Computed values

3C-SiC (F-43m, No. 216), La on the Si site (La_Si), charge state -1, free-carrier scattering neglected by r2SCAN + T-matrix and Boltzmann transport (remark: this method missed its lab check on dopants that give free carriers; the defect's scattering is probably a little low; may not be converged in the phonon mesh; rough, as it's largely extrapolated to long waves) → 300 K lattice thermal conductivity at a defect density of 1E21 cm-3 48.5 W/mK
Al1 N1, Co on the Al site (Co_Al), orientation-averaged, defect charge -1, spin moment 3 μ_B, concentration 1·10²⁰ cm⁻³, neglecting scattering by free electrons and holes by PBEsol (partly with r2SCAN force constants) + T-matrix and Boltzmann transport (remark: the same calculation in r2SCAN missed its lab check on dopants that give free carriers; the defect's scattering is probably a little low; leaves out scattering by the defect's spin or reorientation) → phonon thermal conductivity at 300 K with defect-induced force-constant changes but no mass difference 202 W/mK